Calculated properties

At the Stillinger-Weber (force field) level, Zn2SSe (space group P3m1, trigonal) (at 2 GPa) (remark: without LO-TO splitting) shows a top zone-centre optical mode of 470 cm⁻¹. At the HSE06 level, a nanosheet of chromium silicon telluride (CrSiTe3) shows a computed bandgap of 1.09 eV.